AlLaN<sub>2</sub> in P4/nmm by HSE => calculated VBM–CBM gap 0.85 eV
WBS4 in P21, (001) surface, against: water by HSE06, as a correction to r2SCAN+rVV10 => IP_HSE06 5.87 eV, EA (HSE06) 3.42 eV
O<sub>7</sub>TeV<sub>2</sub> in Pca2<sub>1</sub>, (010) face by r²SCAN => surface energy per unit area 0.09 J/m2
BaCu<sub>2</sub>O<sub>4</sub> in Pnma by GGA-PBEsol => modulus of elasticity in shear 25 GPa, Young's modulus E 66 GPa